First-principles data

At the r2SCAN+rVV10 level, N2O4 [P-1] shows a conduction-band effective mass 39° off the ac-plane normal of 2.1 mₑ, an effective electron mass at 19° to the c direction of 2.4 mₑ and a conduction-band effective mass at 41° to the b direction of 16 mₑ.